Mo (space group Im-3m), interstitial N, most stable site, N next to 6 Mo, N taken from N2 gas by r2SCAN+rVV10 on rescaled r2SCAN geometries (remark: the same calculation in r2SCAN missed its lab check on heats of solution) → dissolution energy neglecting zero-point vibrations 0.47 eV, solution energy E_sol with r²SCAN ZPE 0.49 eV
As dangling bond with three Ga back bonds close to the interface of HfO2 on (110) GaAs, depth 1.1 Å in GaAs, interface 2 = lower (110) GaAs face meeting HfO2 by hybrid DFT (HSE06) (remark: one site in one model) → total spin magnetisation in charge state 0 1 μB, d_min of the As atom (bond to Ga, q = 0) 2.435 Å, intrinsic atomic orbital charge, As atom, q = 0 -0.04 e, Hirshfeld spin moment of the As atom carrying the most spin, charge state 0 0.62 μB
(0001) surface of InN, hydrogen-terminated away from the reaction site, reaction In(CH3)3(g) + NH2* → NH(In(CH3)2)* + CH4(g) (exchange with a surface group; the two bonds swap partners) at a surface In atom, H adatoms at 0.75 per surface atom, one of them on an adjacent In, 1.30 nm² cell by rev-vdW-DF2//r2SCAN+rVV10 (remark: not checked against measurements; a lower path may exist; the surface rearranged as it relaxed) → activation barrier relative to the adsorbed state 1.06 eV, ΔE‡ measured from the infinitely separated reactants 0.60 eV, reverse activation barrier measured from the adsorbed final state 1.96 eV, energetic span of the reaction path, desorption included (largest rise from any state to a later one) 1.06 eV
lone molybdenum adatom on a pseudomorphic Rh monolayer film on Ir(111) by DFT-PBEsol (remark: the same calculation in r2SCAN+rVV10 missed its lab check on metal adatoms; the added element's arrangement is assumed) → adatom adsorption energy E_ads (gas-phase atom as zero, negative if bound) -5.509 eV
Cu2O(100) with 5.6 bridging OH/nm² (model of native copper oxide), reaction O-H* + HfCl4 → O-HfCl3* + HCl at a full inhibitor layer of acetic acid (bound by AcOH + OH* → C2H3O2* + H2O; 5.6 per nm²), less one molecule per cell,, 1.43 nm² periodic slab model by optB88-vdW//r2SCAN+rVV10 (remark: not checked against measurements; an unconfirmed saddle) → transition-state level, with the zero of energy at the separated reactants -0.30 eV, activation energy from the adsorbed state 1.31 eV, ΔE_TS, inhibited minus uninhibited surface, each at its best site 0.38 eV
reaction Ru(acac)3* + O* → Ru(acac)2* + CH3C(O)2CHC(CH3)O* on Ru(10-11), acac: acetylacetonate by RPBE//rev-vdW-DF2 (remark: close to its periodic image, so may depend on the cell's size; the barrier may be far too high, as the path may not begin at the reactant's lowest pose; only an estimate, as no saddle converged) → E_a relative to separately adsorbed reactants 2.28 eV
amorphous 1:4:1 indium-gallium-zinc oxide, Zn atom (with a share of the trapped electrons; neighbours O at 1.99, 2.05, 2.15 and 2.20 Å; nearest metal Ga at 2.40 Å; 3.17 Å from the defect) at an O vacancy holding one H (charge -1; as H on metal; the missing O was bonded to 3 Ga; nearest metals Ga at 1.8 Å, Ga at 2.2 Å, Ga at 2.4 Å, Ga at 2.8 Å and Zn at 3.2 Å) by HSE06 on r2SCAN geometries (remark: such values missed their lab check; a learned potential made the glass; it may ionize in a larger cell; metals trap two of the electrons, and in HSE06 such forms are almost never as stable as charge +1) → ⁶⁷Zn NMR quadrupolar coupling parameter C_Q 12.9 MHz, quadrupolar asymmetry 0.43
GaF3(01-12) slab at its fivefold-coordinated site, reaction Ga* + F* + Al(CH3)3(g) → Ga(CH3)* + AlF(CH3)2(g) at a top Ga atom (originally bonded to 5 F), in-plane supercell area: 2.01 nm2 by ωB97M-V//r2SCAN+rVV10 (remark: not checked against measurements; a state may be metastable) → energy change on ligand uptake -0.63 eV